Calculated properties

At the DFT-PBEsol level, rhombohedral PdNi2Ge4 in R-3m, no. 166 shows a density of states within about 0.2 eV of the Fermi level of 0.341 states/eV per atom, a shear modulus (Hill average) of 52.76 GPa, a Young's modulus (Hill average) of 140.4 GPa, an elastic constant C11 of 193.9 GPa, an elastic constant C12 of 124.3 GPa and an elastic constant C13 of 86.47 GPa. At the OFR2 level, YRh2PtB in P4/mmm shows a density of states within about 0.2 eV of the Fermi level of 0.059 states/eV per atom. According to DFT (LDA), tetragonal Ag2As in P4/nmm, no. 129 has a density of states within about 0.2 eV of the Fermi level of 0.412 states/eV per atom. At the HISS level, LaAl2Si2 in P-3m1 (+2% biaxial strain in the (0001) plane) shows a density of states within about 0.2 eV of the Fermi level of 0.306 states/eV per atom, an energy relative to the unstrained cell of 7.450 meV/atom and a mean in-plane stress, positive in tension of 2.640 GPa. At the DFT-PBEsol level, tetragonal Ta2MoGa in P4/mmm, no. 123 shows a density of states within about 0.2 eV of the Fermi level of 0.616 states/eV per atom, a shear modulus (Hill average) of 89.27 GPa, a Young's modulus (Hill average) of 234.6 GPa, an elastic constant C11 of 293.7 GPa, an elastic constant C12 of 180.7 GPa and an elastic constant C13 of 155.2 GPa. According to DFT-r2SCAN, cubic Nb2WMo in Fm-3m, no. 225 has a density of states within about 0.2 eV of the Fermi level of 0.584 states/eV per atom and a mean Fermi velocity of 8.079 10⁵ m/s. According to EV93, trigonal HfTaNbC3 in P3m1, no. 156 (under biaxial strain of +1.2% in the (11-20) plane) has a density of states within about 0.2 eV of the Fermi level of 0.286 states/eV per atom. According to DFT (LDA), trigonal Sb2Al2N3P in P3m1, no. 156 has a density of states within about 0.2 eV of the Fermi level of 0.334 states/eV per atom. At the DFT-r2SCAN level, tetragonal InGeS in P4/nmm, no. 129 shows a density of states within about 0.2 eV of the Fermi level of 0.336 states/eV per atom. At the BLYP level, MoIr3 in Pm-3m shows a density of states within about 0.2 eV of the Fermi level of 0.909 states/eV per atom and a mean Fermi velocity of 4.291 10⁵ m/s. At the SCAN level, hexagonal Ti4C2SbP in P-6m2, no. 187 shows a density of states within about 0.2 eV of the Fermi level of 0.474 states/eV per atom. At the DFT-HSE06 level, tetragonal FePtNi2 in P4/mmm, no. 123 shows a density of states within about 0.2 eV of the Fermi level of 0.256 states/eV per atom, a spin polarisation near the Fermi level of -42.13 %, a shear modulus (Hill average) of 66.85 GPa, a Young's modulus (Hill average) of 172.0 GPa, an elastic constant C11 of 295.0 GPa and an elastic constant C12 of 174.3 GPa. According to DFT-HSE06, hexagonal AuZn in P-6m2, no. 187 (in the unit cell of AuAl) has a density of states within about 0.2 eV of the Fermi level of 0.339 states/eV per atom. According to HSE06+D3(BJ), orthorhombic GeTe in Cmcm, no. 63 has a density of states within about 0.2 eV of the Fermi level of 0.111 states/eV per atom. According to DFT-r2SCAN, rhombohedral Hf2PdAl3 in R-3m, no. 166 has a density of states within about 0.2 eV of the Fermi level of 0.739 states/eV per atom. At the DFT (LDA) level, MoRhCu2 in P4/mmm (on the lattice of TiRhCu2) shows a density of states within about 0.2 eV of the Fermi level of 1.207 states/eV per atom and a mean Fermi velocity of 2.945 10⁵ m/s. According to MS0, Ti4Al3 in I4/mmm (on the lattice of V4Al3) has a density of states within about 0.2 eV of the Fermi level of 1.048 states/eV per atom. According to PBEsol+SOC, CuAg3 in Pm-3m (on the lattice of PdAg3) has a density of states within about 0.2 eV of the Fermi level of 0.272 states/eV per atom. According to DFT-HSE06, MoVIr2 in P4/mmm has a density of states within about 0.2 eV of the Fermi level of 0.642 states/eV per atom and a mean Fermi velocity of 6.002 10⁵ m/s. According to DFT-r2SCAN, cubic TiMo2Ir in F-43m, no. 216 (in the unit cell of TiMo2Al) has a density of states within about 0.2 eV of the Fermi level of 0.772 states/eV per atom, a mean Fermi velocity of 3.427 10⁵ m/s, a Drude plasma energy (mean over directions) of 4.116 eV and a resistivity times mean free path, ρλ (mean over directions) of 11.68 10⁻¹⁶ Ω m². At the SOGGA level, tetragonal BaSr2InO in P4/mmm, no. 123 shows a density of states within about 0.2 eV of the Fermi level of 0.795 states/eV per atom, a shear modulus (Hill average) of 23.86 GPa, a Young's modulus (Hill average) of 59.74 GPa, an elastic constant C11 of 63.52 GPa, an elastic constant C12 of 39.70 GPa and an elastic constant C13 of 20.38 GPa. According to DFT (LDA), monoclinic Hg2Ge2Bi3As in C2, no. 5 has a density of states within about 0.2 eV of the Fermi level of 0.135 states/eV per atom. At the LDA (VWN) level, tetragonal Ta3Zr5 in P4/mmm, no. 123 shows a density of states within about 0.2 eV of the Fermi level of 1.733 states/eV per atom. According to r2SCAN+SOC, Pt5SnSb in P4/mmm has a density of states within about 0.2 eV of the Fermi level of 0.416 states/eV per atom.